crystal & space group & system & theory & remark & result & observed \\
\hline
δ-FeSe & - & - & DFT-HSE06 & - & largest local magnetic moment (spin contribution) 3.528 Bohr magnetons & - \\
In2GaAs2Sb & Cm & (010) surface, 6.4 Å film & DFT-r2SCAN & - & nearest-neighbor distance averaged over all atoms 2.556 Å; film thickness (nucleus to nucleus) 5.076 Å; minimum atomic pair distance r$_{min}$ 2.421 Å & - \\
Cd$_2$SeTe & P3m1, no. 156 & Bi atom occupying a Te lattice site (Bi$_\text{Te}$), 1 in 9 & r2SCAN+D3(BJ) & doubtful: it includes the strain energy of another functional's geometry & substitutional energy 2.2 eV & - \\
Ta$_3$GeSi$_5$ & - & (001) surface slab, about 13 Å thick ({0001} on the underlying hexagonal axes), with Ga for the outermost Si & DFT-PBE & - & nearest-neighbor distance averaged over all atoms 2.618 Å; thickness between the outermost atoms 11.62 Å; distance from a substituent to the closest unsubstituted atom of the slab 2.743 Å & - \\
HgTe & F$\bar{4}$3m, no. 216 & (110) slab, 11.5 Å film & DFT-HSE06 & - & computed electronic band gap 1.0 eV & bulk HgTe (F-43m): band gap = 0.0 eV (300 K) \\
Fe$_5$Mn & P2/m, no. 10 & (100) slab, 4.8 Å film & DFT-r2SCAN & doubtful & mean density of states in a window of roughly ±0.2 eV centred on E$_F$ 0.847 states/eV per atom; near-E$_F$ spin polarization -33.39 %; largest local magnetic moment (spin contribution) 2.992 Bohr magnetons & - \\
TiZr$_3$N$_2$ & Amm2, no. 38 & - & PET-OMat-S (machine-learned potential) & without LO-TO splitting & maximum zone-center phonon frequency (no LO-TO splitting) 508 cm^-1 & - \\
Cu2FeSnS4 & Fmm2 & - & DFT-PBEsol & - & largest local magnetic moment (spin contribution) 2.830 Bohr magnetons & - \\